Computed values

BaNb5O8 (P4/m) was studied in r2SCAN, where its Nb–O nearest-neighbor distance equals 2.06 Å and its Ba–O nearest-neighbor distance equals 2.90 Å.